Calculated properties

Task: estimate the CCSD(T)//ωB97X-D3(BJ) result for the gas-phase ligand exchange MoF5 + SiH3N(CH3)2 → Mo(N(CH3)2)F4 + SiH3F (remark: not checked against measurements).
Answer: enthalpy change from reactants to products at 298 K -152.6 kJ mol⁻¹

Q: What does transition-state theory on PBEsol give for a single Cl adatom on the Mo(100) surface (remark: the same calculation in r2SCAN+rVV10 missed its lab check on barriers; only a scale, as the barrier is under 3 kT)?
A: The adatom hop rate per path along the easy diffusion direction at 250 °C is 1.5e+11 s⁻¹ and the adatom hop rate per path along the easy diffusion direction at 400 °C is 2.8e+11 s⁻¹.

Q: What does LAK on r2SCAN geometries give for an O atom (bonded to 2 In and 2 Zn; 2.50 Å from the defect) at an O vacancy holding two H (charge 0; as two H on metals; the missing O was bonded to 3 In and 1 Zn; nearest metals Zn at 1.9 Å, In at 2.1 Å, In at 2.2 Å, In at 2.8 Å and In at 3.0 Å) in amorphous In-Zn oxide (In:Zn = 1:1) (remark: such values missed their lab check; a learned potential made the glass; the sign means little, as η is near 1)?
A: The oxygen-17 quadrupolar coupling C_Q is 1.99 MHz.

Task: estimate the r2SCAN+rVV10//rev-vdW-DF2 result for the cleavage of CH3C(CH2)CH2* into CH3C(CH)CH2* and H* on Al/Cu-terminated η2-CuAl(001) (setting with b shortest and a longest) (remark: not checked against measurements).
Answer: ΔE_rxn (species adsorbed separately) 0.63 eV

Q: What does r2SCAN molecular dynamics give for the recoil ejection of CuH from the surface of H/Cu(111) at a coverage of 13.7 atoms/nm² (kick along the outward normal to the group CuH as a whole with ligands that it shared with its neighbours, which has 9 Cu-Cu, 2 Cu-H and 2 H-Cu bonds to the surface and whose Cu lies 0.79 Å below the highest atom, 0.66 nm² cell at 0 K, one trajectory after a recoil of 5.716 eV, the departing fragment being the kicked atoms with any ligands that hung on them, less any that have broken away)?
A: The perpendicular kinetic energy of the ejecting fragment, t = 13.95 fs is 5.20 eV, the perpendicular kinetic energy of the ejecting fragment, t = 26.97 fs is 4.81 eV, the perpendicular kinetic energy of the ejecting fragment, t = 40.17 fs is 3.99 eV, the perpendicular kinetic energy of the ejecting fragment, t = 55.57 fs is 2.87 eV, the perpendicular kinetic energy of the ejecting fragment, t = 73.17 fs is 1.84 eV and the perpendicular kinetic energy of the ejecting fragment, t = 99.57 fs is 0.96 eV.

Q: What does r2SCAN+rVV10 give for the reaction HBr(g) → HBr(surface, split or whole) on initially bare rutile GeO2(110), after adsorbing 3.7 HBr per nm² (1.07 nm² cell) (remark: not checked against measurements; sensitive to the slab's thickness)?
A: The average reaction energy from zero to this coverage is -1.67 eV and the mean ΔE_rxn from 2.8 nm⁻² up to this coverage is -1.05 eV.

Task: estimate the r²SCAN result for a Ga atom (with a share of the trapped electrons; neighbours O at 1.89, 1.97 and 2.02 Å; H at 2.05 Å; nearest metal Ga at 2.40 Å; 1.69 Å from the defect) at an O vacancy holding one H (charge -1; as H on metal; the missing O was bonded to 1 In and 2 Ga; nearest metals Ga at 1.7 Å, Ga at 2.1 Å, Ga at 2.5 Å, In at 3.2 Å and In at 3.4 Å) in amorphous 1:2:1 indium-gallium-zinc oxide (remark: such values missed their lab check; a learned potential made the glass; metals trap two of the electrons, and in HSE06 such forms are almost never as stable as charge +1; includes a lasting rearrangement of the glass).
Answer: ⁷¹Ga quadrupolar coupling constant C_Q -32.8 MHz and quadrupolar asymmetry 0.26

Task: estimate the DD-PBE0 on HSE06 geometries result for a vanadium atom occupying an In lattice site in bixbyite In2O3 (charge 0, spin 1, on the In site with 6 O at a mean 2.19 Å, about C2 symmetry, nucleus: O with 1 V at 2.07 Å and 3 In at 2.17 to 2.25 Å, 2.07 Å from the atom with the most spin, mean of 2 alike).
Answer: isotropic hyperfine parameter a for ¹⁷O 2.07 MHz, anisotropic ¹⁷O hyperfine coupling constant b (A∥ = a + 2b) 1.08 MHz, ¹⁷O nuclear quadrupole coupling e²Qq/h 1.87 MHz and N↑ − N↓ in the atom's Voronoi cell 0.008 electrons

Q: What does ωB97M-V/SMD//B3LYP-D4 give for the aqueous cleavage of the Hf-O bond of Hf(OSiH3)2(OH)-OSiH3 (a cluster model of a silicate of Hf) by HCl (3 further explicit waters, etchant at 1 mol/L, its parts already together, a path on which the metal first binds the new group) (remark: this method missed its lab check; the metal has fewer neighbors than in many solids, so may react far more easily than its film; the metal may hold too few waters; ωB97M-V's barriers on metals are below measured ones; forms with a further bridge, which can be much lower, were left out)?
A: The gas-phase electronic energy component of the Gibbs free energy of activation at 25 °C is 51.6 kJ mol⁻¹, the continuum solvation contribution to the Gibbs energy of activation at 25 °C is 1.4 kJ mol⁻¹, the zero-point component ΔE_ZPE of the Gibbs activation energy at 25 °C is 1.0 kJ mol⁻¹, the thermal enthalpy component of the free energy barrier at 25 °C is -2.4 kJ mol⁻¹ and the entropy term (-TΔS) of the free energy barrier at 25 °C is 10.7 kJ mol⁻¹.

Q: What does DD-PBE0 on HSE06 geometries give for a nearest-neighbor B_{Al}–Va_{N} pair in wurtzite AlN (charge +2, spin 1/2, about Cs symmetry, nucleus: Al with 4 N at 1.88 to 1.91 Å, 3.0 Å from the atom with the most spin, mean of 2 alike) (remark: the isotropic part lacks core polarization)?
A: The isotropic ²⁷Al HFCC is 11.6 MHz and the b(²⁷Al) = (A∥ − A_iso)/2 is 0.87 MHz.

Q: What does PBEsol on HSE06 geometries give for a nearest-neighbor N_{P}–Va_{Ga} pair in zincblende GaP (space group #216) (charge -1, spin 1, about C3v symmetry, nucleus: Ga with 4 P at 2.36 to 2.37 Å, 4.64 Å from the atom with the most spin, mean of 3 alike)?
A: The N↑ − N↓ in the atom's Voronoi cell is 0.000 electrons.

Task: estimate the rev-vdW-DF2 result for breakdown of Ru(C2H5)Cl3 already adsorbed on Al/Ru-terminated RuAl(110) into RuCl3* and C2H5* (remark: this method puts whole depositions too far uphill).
Answer: ΔE_rxn (species adsorbed separately) 0.34 eV

Q: What does r²SCAN give for a nearest-neighbor Si_{N}–H_{i} pair in beta-Si3N4 (on the N site with 3 Si neighbours at a mean 1.74 Å, net spin 0 μB at charge 0 and 1 μB at charge -1) (remark: one charge is never the lowest (negative U); this method missed its lab check)?
A: The charge-state transition level (0/-1) referenced to the VBM is 4.26 eV and the charge-state transition level (0/-1) under the CBM is 0.73 eV.

Q: What does PBEsol give for Ca and Zr co-doped wurtzite AlN (16.7% and 16.7% of cation sites, respectively) ((0001) film at +2% biaxial strain, one quasi-random Al32Ca8Zr8N48 cell, lowest unconstrained path found for polarization reversal in 48 formula units) (remark: not checked against measurements)?
A: The polarization switching barrier is 35.2 meV per formula unit.

Q: What does RPBE//r2SCAN+rVV10 give for the reaction Br(g) → Br(surface) on rearranged form of bare C54-TiSi2(001), after adsorbing 11.5 Br per nm² (1.57 nm² cell) (remark: not checked against measurements; a rebuilt layer, which a real surface needn't reach)?
A: The average reaction energy from zero to this coverage is -2.39 eV.

Task: estimate the HSE06 on r2SCAN geometries result for an O atom (bonded to 4 In at 2.09 to 2.35 Å) (the higher in coupling of 2 such) in amorphous indium zinc oxide with an atomic In:Zn ratio of 2:1 (defect-free, quenched sample 7) (remark: such values missed their lab check; a learned potential made the glass).
Answer: oxygen-17 quadrupolar coupling C_Q 2.43 MHz

Task: estimate the PBE0-D3(BJ)//ωB97X-D3(BJ) result for the post-reactive complex for RhF6 + BCl3 → RhClF5 + BCl2F (ligand exchange, gas phase) (quartet) (remark: not checked against measurements).
Answer: enthalpy minus the summed enthalpies of the isolated reactants, all at 298 K -216.7 kJ mol⁻¹

Task: estimate the HSE06 result for N on O's site next to interstitial F in alpha-quartz SiO2 (space group P3221) (net spin 0 μB at charge 0 and 1 μB at charge -1).
Answer: ΔQ (0/-1) 13.21 amu^½ Å and maximum atomic displacement between charge states 0 and -1 2.68 Å

Task: estimate the optB88-vdW//rev-vdW-DF2 result for the reaction AlCl* → Al* + Cl* on Al/Cu-terminated θ-CuAl2(101) (remark: this method puts whole depositions too far uphill).
Answer: ΔE_rxn (species adsorbed separately) 0.01 eV

Task: estimate the rev-vdW-DF2 result for the band of the W-O stretch of O bonded to Ga and W (mixed with the Ga-O stretch of O bonded to Ga and W; one mode per cell) at the reacting site after the step O-H* + WF6 → O-WF5* + HF on amorphous InGaZnO4 surface model (OH coverage = 6.9 nm⁻²) (1.2 nm² cell) (remark: not checked against measurements; one small patch, and a learned potential made the glass; the product may have lower forms).
Answer: out-of-plane IR intensity per cell 27 km/mol

Task: estimate the HSE06 ΔSCF on r2SCAN+rVV10 geometries result for a surface Zn atom (bonded to 3 O, and to O of the adsorbate; 1.2 Å below the adsorbate-free surface's top heavy atom; one of 2 alike) beside reacted acetic acid (split into C2H3O2 (on Zn) and H (on F)) on fluorinated wurtzite ZnO(0001), with 5.6 bridging F per nm² (coverage 0.92 per nm²) (remark: its lab check passed, but had no case like this; the slab has an unscreened polarization field; the slab's own field lowers the top's lines by roughly 0.2 eV against the substrate's; its calibration, in a metal, may not carry over; other products may be lower).
Answer: Zn 2p3/2 binding energy (referenced to the vacuum level of the adsorbate-free surface, calibrated to one measured line) 1026.89 eV

Task: estimate the DD-RSH-CAM result for an Er_{Mg} center in MgZn3Se4 (space group #215) (an ordered alloy) (remark: this method missed its lab check).
Answer: most positive stable charge 1 e and minimum stable charge state 0.00 e

Q: What does ωB97X-D3(BJ) give for the transition state of the gas-phase ligand exchange Pt(CH3)2(CO)2 + SiH3N(CH3)2 → Pt(N(CH3)2)(CH3)(CO)2 + SiH3CH3 (singlet path)?
A: The breaking platinum–carbon bond distance is 2.48 Å, the MBO(Pt–C) for the breaking bond is 0.35, the breaking silicon–nitrogen bond distance is 1.85 Å, the MBO(Si–N) for the breaking bond is 0.71, the distance between the Pt and N atoms of the bond being made is 2.18 Å and the Mayer bond order (MBO) of the Pt–N bond being formed is 0.32.

Q: What does HISS give for an O vacancy occupied by a single H atom in amorphous In-Hf-Zn-O (In:Hf:Zn = 3:1:2) (mean over sites) (remark: a learned potential made the glass; not checked against measurements; leaves out levels buried in the valence band, so may be too shallow; some of its traps are shallow in r2SCAN, and may ionise in a larger cell)?
A: The filled Kohn-Sham defect level relative to the conduction band minimum, charge -1 is -1.73 eV.

Q: What does rev-vdW-DF2 give for the reaction Sc(MeCp)* → Sc* + (MeCp)* on Sc/Si-terminated ScSi(010) (axes c < a < b) (remark: this method puts whole depositions too far uphill)?
A: The ΔE_rxn (species adsorbed separately) is 0.67 eV.

Task: estimate the RPBE//rev-vdW-DF2 result for SiHCl2 on CoSi(100) with mixed Co/Si termination and a Me-amd precoverage of 3.2 per nm² (1.56 nm² cell, Me-amd: N,N'-dimethylacetamidinate) (remark: the same calculation in rev-vdW-DF2 missed its lab check on clean surfaces; the layer has a lower arrangement that the search missed).
Answer: formation energy taking HCl(g), SiH4(g) and H2(g) as reference states -0.36 eV

Q: What does HSE06 give for Fe on Ga's site next to S on O's site in beta-Ga2O3 (space group C2/m) (charge +2, spin 5/2, on the O site with 3 Ga at a mean 1.91 Å and the Ga site with 6 O at a mean 2.00 Å, about C1 symmetry, nucleus: O with 2 Ga at 1.84 to 1.96 Å and 1 Fe at 1.94 Å, 1.94 Å from the atom with the most spin)?
A: The p-projected spin magnetization within the atom's PAW sphere is 0.116 electrons.

Task: estimate the HSE06 result for a nearest-neighbor C_{O}–Cu_{i} pair in monoclinic HfO2 (space group #14) (charge 0, spin 1/2, on the O site with 4 Hf at a mean 2.20 Å, about C1 symmetry, nucleus: O with 3 Hf at 2.05 to 2.14 Å, 2.9 Å from the atom with the most spin).
Answer: p-projected spin magnetization within the atom's PAW sphere 0.019 electrons

Task: estimate the RPBE result for SrF2 (space group #225) (fluorite-type structure, in tension along [100], other stresses relaxed) (remark: past the first instability in r2SCAN).
Answer: true stress at 32.5% elongation 23.6 GPa, true stress at 35% elongation 24.5 GPa, true stress at 37.5% elongation 25.2 GPa, true stress at 40% elongation 25.8 GPa, true stress at 42.5% elongation 26.2 GPa and true stress at 45% elongation 26.4 GPa

Q: What does HSE06 on r2SCAN geometries give for an O atom (bonded to 1 In and 2 Ga; 3.02 Å from the defect) at an O vacancy (charge +2; the missing O was bonded to 1 In, 1 Ga and 1 Zn; nearest metals In at 2.3 Å, Zn at 2.7 Å, Zn at 2.7 Å, Ga at 3.2 Å and Ga at 3.4 Å) in amorphous 4:2:3 indium-gallium-zinc oxide (remark: such values missed their lab check; a learned potential made the glass; includes a lasting rearrangement of the glass)?
A: The oxygen-17 quadrupolar coupling C_Q is 5.03 MHz.

Task: estimate the HSE06 result for a B_{Al} center in Ga7AlAs8 (space group #216) (an ordered alloy).
Answer: sole stable charge state 0.00 e

Task: estimate the r2SCAN on r2SCAN+rVV10 geometries result for a surface Ni atom (bonded to 4 Si, and to Br and Ti of the adsorbate; 0.3 Å above the adsorbate-free surface's top heavy atom; one of 2 alike) beside reacted TiBr4 (split into Br3Ti (on Ni and Si) and Br (on Si)) on bare (010) surface of NiSi (space group Pnma, b < a and b < c) (coverage 0.89 per nm²) (remark: the thin slab distorts; the surface is metastable, as it has a lower form; other products may be lower).
Answer: ground-state q_Bader(Ni) -0.35 e, final-state partial charge on Ni from Bader analysis, including the charge of the core hole 0.03 e and initial-state Ni 2p3/2 CLS range over like atoms (max − min) 0.21 eV